First-principles data

With DFT (PBEsol), we obtain for Si2GeC (No. 115) a bulk modulus B of 123 GPa.

Calculations on KRb5F6 (No. 12) with DFT (PBEsol) yield a bulk modulus B of 29 GPa.

With MACE-MPA-0 (machine-learned potential), we obtain for Mg2CdAs2 (No. 115) a bulk modulus B of 53 GPa.

With Stillinger-Weber (force field), we obtain for Cd3HgSeTe3 (No. 8) a bulk modulus B of 45 GPa.

With PET-OMAD-S (machine-learned potential), we obtain for Zr2GaSb (No. 38) a bulk modulus B of 105 GPa.

Calculations on L12 AlCu3 with DFT (PBEsol) yield a bulk modulus B of 150 GPa.

With MACE-MPA-0 (machine-learned potential), we obtain for In4Ga2As3P3 (No. 1) a bulk modulus B of 62 GPa.

With SevenNet-l3i5 (machine-learned potential), we obtain for InPN2O (No. 8) a bulk modulus B of 101 GPa.

Calculations on LiAgO (I4/mmm) with DFT (r2SCAN) yield a bulk modulus B of 73 GPa.

With DFT (PBE), we obtain for Li4ZnCd3P4 (No. 215) a bulk modulus B of 56 GPa.

With PET-OMAD-S (machine-learned potential), we obtain for MgAg2 (No. 71) a bulk modulus B of 82 GPa.

With DFT (LDA), we obtain for Cs3TaO8 (No. 121) a bulk modulus B of 40 GPa.

With PET-MAD-S 1.6 (machine-learned potential), we obtain for PtPdSi2 (No. 11) a bulk modulus B of 157 GPa.

Calculations on Cs2AgCuO2 (C2/m) with DFT (PBE) yield a bulk modulus B of 18 GPa.

With DFT (LDA), we obtain for TiMo3N4 (P-3m1) a bulk modulus B of 374 GPa.

Calculations on SrGeMoO6 (No. 149) with DFT (PBE) yield a bulk modulus B of 96 GPa.